Computed values

As (P-3m1), sheet, 2 layers by HSE06+D3(BJ) -> ionization energy 5.47 eV
CoCl3, neutral Co vacancy in a sheet, 32-atom cell by HISS (remark: doubtful) -> ionization energy 7.93 eV